At the r²SCAN level, a (10-10)-oriented layered LiMoO2 surface (R-3m) (6.4 Å film) shows a work function of 4.0 eV.
At the r2SCAN+rVV10 level, the (110) surface of Hf5Te4 (I4/m) (7.5 Å film) shows a surface energy γ of 0.7 J m⁻².